Simulation summary

| crystal | case | functional | remark | result |
|---|---|---|---|---|
| amorphous In-Ga oxide (In:Ga = 1:5) | O atom (bonded to 3 Ga at 1.85 to 1.99 Å), defect-free, quenched sample 7 | r2SCAN meta-GGA | such values missed their lab check; a learned potential made the glass | quadrupole coupling C_Q of ¹⁷O 6.51 MHz; field-gradient asymmetry η 0.48 |
| interstitial F near the interface of Si4O5N2 on Si(001) | 0.6 Å into the amorphous Si4O5N2 from interface 2, bonded to 1 Si at charge +1, bonded to 1 Si at charge -1 | HSE06 hybrid DFT | one site in one model; includes a wider rearrangement of the stack; its rebonding leaves an atom further out short of a bond; the defect moves or rebonds away from this site; this method missed its lab check; includes rebonding | mass-weighted displacement ΔQ between the charge states (0/-1) 17.3 amu^½ Å |